{"formula": "ordered In0.75Ga0.25As", "sg": "Pmmm, orthorhombic", "case": "3 GPa", "xc": "DFT-PBE", "average DOS within approximately ±0.2 eV of the Fermi level [states/eV per atom]": 0.394}
{"formula": "Sn2Ge2Se3Te3", "sg": "Cm", "case": "on the lattice of Pb2Ge2Se3Te3", "xc": "DFT-PBE", "average DOS within approximately ±0.2 eV of the Fermi level [states/eV per atom]": 0.476}
{"formula": "LiZnAuSn", "sg": "F-43m", "case": "at 1.5 GPa", "xc": "r2SCAN+SOC", "average DOS within approximately ±0.2 eV of the Fermi level [states/eV per atom]": 0.213, "avg. Fermi velocity v_F [10⁵ m/s]": 10.55}
{"formula": "η-AuSn4", "sg": "Ccce", "xc": "PBE+rVV10L", "average DOS within approximately ±0.2 eV of the Fermi level [states/eV per atom]": 0.450}
{"formula": "As1 Mo1", "sg": "I4_1md, tetragonal", "xc": "DFT-PBE", "average DOS within approximately ±0.2 eV of the Fermi level [states/eV per atom]": 0.676, "avg. Fermi velocity v_F [10⁵ m/s]": 3.642}
{"formula": "C1 Hf4 N3", "sg": "Pmmm, orthorhombic", "case": "[001] axis strained by +2.4%, remaining dimensions unchanged", "xc": "DFT-PBE", "average DOS within approximately ±0.2 eV of the Fermi level [states/eV per atom]": 0.291, "E_strain [meV/atom]": 9.496, "uniaxial stress σ (positive in tension) [GPa]": 10.54}
{"formula": "TiReS3Se", "sg": "P3m1", "xc": "PBE+D3(BJ)", "average DOS within approximately ±0.2 eV of the Fermi level [states/eV per atom]": 0.638}
{"formula": "Hf1 Ir2 Ni1 Si4", "sg": "Pm, monoclinic", "xc": "MS2", "average DOS within approximately ±0.2 eV of the Fermi level [states/eV per atom]": 0.504}